DFT results

According to r²SCAN, dissolved Na in cubic titanium mononitride (Fm3̄m, No. 225) (rich limits from the elemental reference phases or the onset of spontaneous vacancy formation, neglecting secondary compound phases) (remark: not checked against measurements) has a Q_int (equilibrium, Ti-rich, from the most stable site) of 8.62 eV and a Q_int (equilibrium, N-rich, from the most stable site) of 10.83 eV.